Computed values

BCl2 adsorbed on Ir(111) was studied in rev-vdW-DF2, where its shortest B–Ir bond length between adsorbate and surface equals 2.15 Å, its shortest Cl–Ir bond length between adsorbate and surface equals 2.46 Å and its d_max(Cl-B) within the adsorbate equals 1.93 Å.